Task: estimate the r²SCAN result for HgFeO3 (R-3c, #167).
Answer: average volume per atom 10.9 A^3/atom

Q: What does GW (G₀W₀@r2SCAN) give for (H3O)MgF3·6H2O (P31c, #159) (start: r²SCAN)?
A: The computed band-gap energy is 9.95 eV.